DFT results

Crystal, Symmetry, Case, Method, Largest local d moment surviving at long times in the paramagnet [μB], max. instantaneous d moment [μB]
CoFeTi2Sb2, No. 115, "neutral Co on the Fe site, 24-atom cell", PBEsol+DMFT, 1.184, 1.916